Calculated properties

DFT (PBEsol) run on thortveitite-type yttrium disilicate finished: Θ_D (elastic) = 545.4 K